DFT results

Task: estimate the HSE06 result for HgCd3S4 (P-43m).
Answer: calculated smallest direct band-gap energy Eg,dir 1.66 eV and calculated energy gap including spin-orbit interaction 1.65 eV

Task: estimate the r2SCAN+rVV10 result for Nb1 P1 Ru1 (Pnma, no. 62).
Answer: incompressibility 273 GPa